Computed values

Formula, System, Functional, Remark, Quadrupole coupling C_Q of ¹⁷O [MHz]
am-InGaZnO4, "O atom (bonded to 2 Ga and 1 Zn at 1.82 to 2.06 Å), pristine structure from quench run 4", LAK on r²SCAN geometries, such values missed their lab check; a learned potential made the glass, 4.68